First-principles data

| Crystal | Space group | Functional | Volume [Å³/atom] |
|---|---|---|---|
| rhombohedral LaAuGe2 | R-3m, No. 166 | PET-OMat-S (machine-learned potential) | 22.3 |